We ran DFT-r2SCAN on FeCo4Al3 [P4/mmm] and found that its fractional change in magnetic moment per fractional change in volume is 0.61 and its bulk modulus B is 192 GPa.